DFT results

Task: estimate the r²SCAN result for MgPd2Zr2 [No. 127].
Answer: bare conduction-electron plasma energy Ep 3.24 eV, minimum Drude plasma frequency over polarization directions 2.81 eV, lowest plasmon excitation energy 13.02 eV, solar absorptance αs (opaque) 41 %, visible light transmittance of a 10 nm film 22 % and hyperbolic window width 0.00 eV

Task: estimate the r²SCAN result for Co4Ni4Rh [No. 139].
Answer: bare conduction-electron plasma energy Ep 6.08 eV, minimum Drude plasma frequency over polarization directions 5.99 eV, plasmonic quality factor −ε1/ε2 at 633 nm 0.36, solar absorptance αs (opaque) 29 %, visible light transmittance of a 10 nm film 17 % and hyperbolic window width 0.00 eV

Q: What does r²SCAN give for Cu2Ni3Zn4 [No. 12]?
A: The bare conduction-electron plasma energy Ep is 6.12 eV, the minimum Drude plasma frequency over polarization directions is 5.43 eV, the lowest plasmon excitation energy is 11.41 eV, the plasmonic quality factor −ε1/ε2 at 633 nm is 0.62, the solar absorptance αs (opaque) is 32 % and the visible light transmittance of a 10 nm film is 34 %.

Q: What does r²SCAN give for CaGa [No. 63]?
A: The bare conduction-electron plasma energy Ep is 4.18 eV, the minimum Drude plasma frequency over polarization directions is 2.35 eV, the lowest plasmon excitation energy is 12.49 eV, the plasmonic quality factor −ε1/ε2 at 633 nm is 0.36, the solar absorptance αs (opaque) is 41 % and the visible light transmittance of a 10 nm film is 33 %.

Task: estimate the r²SCAN result for GaGe2Si [I-42d].
Answer: bare conduction-electron plasma energy Ep 4.70 eV, minimum Drude plasma frequency over polarization directions 4.53 eV, lowest plasmon excitation energy 15.96 eV, solar absorptance αs (opaque) 50 %, visible light transmittance of a 10 nm film 70 % and hyperbolic window width 0.00 eV

Q: What does r²SCAN give for ordered RhGa0.2Al0.8 [No. 123]?
A: The bare conduction-electron plasma energy Ep is 4.84 eV, the minimum Drude plasma frequency over polarization directions is 4.62 eV, the lowest plasmon excitation energy is 19.74 eV, the solar absorptance αs (opaque) is 48 %, the visible light transmittance of a 10 nm film is 33 % and the hyperbolic window width is 0.00 eV.

Task: estimate the r²SCAN result for Ca2GaGe3Ir2 [No. 8].
Answer: bare conduction-electron plasma energy Ep 4.23 eV, minimum Drude plasma frequency over polarization directions 3.33 eV, lowest plasmon excitation energy 16.62 eV, plasmonic quality factor −ε1/ε2 at 633 nm 0.03, solar absorptance αs (opaque) 45 % and visible light transmittance of a 10 nm film 34 %

Task: estimate the r²SCAN result for Li5Ca7Sn11 [Cmcm].
Answer: bare conduction-electron plasma energy Ep 2.18 eV, minimum Drude plasma frequency over polarization directions 0.69 eV, lowest plasmon excitation energy 12.36 eV, solar absorptance αs (opaque) 53 %, visible light transmittance of a 10 nm film 24 % and hyperbolic window width 0.77 eV

Q: What does r2SCAN+U+rVV10 give for Br6IrMn [No. 162]?
A: The bare conduction-electron plasma energy Ep is 1.37 eV, the minimum Drude plasma frequency over polarization directions is 1.00 eV, the lowest plasmon excitation energy is 1.07 eV, the extent of the optically clear region above the plasmon energy is 0.47 eV, the solar absorptance αs (opaque) is 84 % and the visible light transmittance of a 10 nm film is 90 %.

Task: estimate the r²SCAN result for ordered ScPt2Ge0.5Si0.5 [No. 38].
Answer: bare conduction-electron plasma energy Ep 3.72 eV, minimum Drude plasma frequency over polarization directions 2.72 eV, lowest plasmon excitation energy 16.80 eV, solar absorptance αs (opaque) 51 %, visible light transmittance of a 10 nm film 20 % and hyperbolic window width 0.19 eV

Task: estimate the r²SCAN result for CaRh3SnGe [P-6m2].
Answer: bare conduction-electron plasma energy Ep 4.91 eV, minimum Drude plasma frequency over polarization directions 2.80 eV, lowest plasmon excitation energy 14.82 eV, plasmonic quality factor −ε1/ε2 at 633 nm 0.54, solar absorptance αs (opaque) 39 % and visible light transmittance of a 10 nm film 35 %

Task: estimate the r²SCAN result for TaPdAu4 [C2/m].
Answer: bare conduction-electron plasma energy Ep 4.02 eV, minimum Drude plasma frequency over polarization directions 3.74 eV, lowest plasmon excitation energy 22.21 eV, solar absorptance αs (opaque) 45 %, visible light transmittance of a 10 nm film 23 % and hyperbolic window width 0.00 eV